Simulation summary

H-covered Ge(111), neutral Ga atom on Ge's site, 1.25 nm² cell | r²SCAN+rVV10 (remark: this method missed its lab check) | segregation energy from the eighth atomic layer to the top atomic layer (negative if favourable): 0.22 eV | segregation energy from the eighth atomic layer to the second atomic layer (negative if favourable): 0.11 eV | segregation energy from the eighth atomic layer to the third atomic layer (negative if favourable): 0.03 eV | segregation energy from the eighth atomic layer to the fourth atomic layer (negative if favourable): 0.03 eV | segregation energy from the eighth atomic layer to the top atomic layer, with that site's H gone to the gas as ½ H2 (negative if favourable): 0.28 eV
H-covered diamond(111), neutral Ge atom on C's site, 0.88 nm² cell | HSE06-D3(BJ)//r²SCAN+rVV10 (remark: r2SCAN+rVV10 missed its lab check) | segregation energy from the eighth atomic layer to the top atomic layer (negative if favourable): -2.57 eV | segregation energy from the eighth atomic layer to the second atomic layer (negative if favourable): -1.81 eV | segregation energy from the eighth atomic layer to the third atomic layer (negative if favourable): -0.71 eV | segregation energy from the eighth atomic layer to the fourth atomic layer (negative if favourable): -0.12 eV
H-covered Ge(111), neutral As atom on Ge's site, 1.25 nm² cell | RPBE//r²SCAN+rVV10 (remark: r2SCAN+rVV10 missed its lab check) | segregation energy from the eighth atomic layer to the top atomic layer (negative if favourable): 0.22 eV | segregation energy from the eighth atomic layer to the second atomic layer (negative if favourable): 0.13 eV | segregation energy from the eighth atomic layer to the third atomic layer (negative if favourable): 0.07 eV | segregation energy from the eighth atomic layer to the fourth atomic layer (negative if favourable): 0.04 eV | segregation energy from the eighth atomic layer to the top atomic layer, with that site's H gone to the gas as ½ H2 (negative if favourable): -1.08 eV
H-covered Si(111), neutral In atom on Si's site, 1.15 nm² cell | rev-vdW-DF2//r²SCAN+rVV10 (remark: r2SCAN+rVV10 missed its lab check) | segregation energy from the eighth atomic layer to the top atomic layer (negative if favourable): 0.01 eV | segregation energy from the eighth atomic layer to the second atomic layer (negative if favourable): -0.04 eV | segregation energy from the eighth atomic layer to the third atomic layer (negative if favourable): -0.16 eV | segregation energy from the eighth atomic layer to the fourth atomic layer (negative if favourable): -0.03 eV | segregation energy from the eighth atomic layer to the top atomic layer, with that site's H gone to the gas as ½ H2 (negative if favourable): -0.04 eV
H-covered Ge(111), neutral P atom on Ge's site, 1.25 nm² cell | HSE06-D3(BJ)//r²SCAN+rVV10 (remark: r2SCAN+rVV10 missed its lab check) | segregation energy from the eighth atomic layer to the top atomic layer (negative if favourable): -0.21 eV | segregation energy from the eighth atomic layer to the second atomic layer (negative if favourable): -0.08 eV | segregation energy from the eighth atomic layer to the third atomic layer (negative if favourable): -0.06 eV | segregation energy from the eighth atomic layer to the fourth atomic layer (negative if favourable): 0.00 eV | segregation energy from the eighth atomic layer to the top atomic layer, with that site's H gone to the gas as ½ H2 (negative if favourable): -0.96 eV
H-covered Si(111), neutral Bi atom on Si's site, 1.15 nm² cell | HSE06-D3(BJ)//r²SCAN+rVV10 (remark: r2SCAN+rVV10 missed its lab check) | segregation energy from the eighth atomic layer to the top atomic layer (negative if favourable): 0.60 eV | segregation energy from the eighth atomic layer to the second atomic layer (negative if favourable): 0.17 eV | segregation energy from the eighth atomic layer to the third atomic layer (negative if favourable): 0.02 eV | segregation energy from the eighth atomic layer to the fourth atomic layer (negative if favourable): 0.01 eV | segregation energy from the eighth atomic layer to the top atomic layer, with that site's H gone to the gas as ½ H2 (negative if favourable): -1.28 eV